Calculated properties

| crystal | case | functional | remark | result |
|---|---|---|---|---|
| a-InGaZnO (In:Ga:Zn = 4:2:3) | O atom (bonded to 3 In and 1 Zn; 3.81 Å from the defect) at an O vacancy (charge 0; the missing O was bonded to 1 In, 1 Ga and 1 Zn; nearest metals Ga at 1.6 Å, Zn at 1.7 Å, In at 2.3 Å, In at 3.0 Å and Zn at 3.1 Å) | r2SCAN | not checked against measurements; a learned potential made the glass; with the core hole its sign may differ | initial-state O 1s core-level shift (CLS) from the mean O binding energy in the defect-free film -0.24 eV; initial-state chemical shift of the O 1s XPS binding energy from the same atom's defect-free value 0.09 eV |
| amorphous InGaZnO4 quenched at 270 K/ps | Zn atom (bonded to 4 O; 3.72 Å from the defect) at an O vacancy holding one H (charge -1; as H on metal; the missing O was bonded to 2 In and 1 Ga; nearest metals Zn at 1.7 Å, In at 2.0 Å, In at 2.5 Å, Zn at 3.0 Å and Ga at 3.5 Å) | r2SCAN | such values missed their lab check; a learned potential made the glass; it may ionize in a larger cell; metals trap two of the electrons, and in HSE06 such forms are almost never as stable as charge +1 | C_Q(⁶⁷Zn) -19.4 MHz; η (EFG) 0.83 |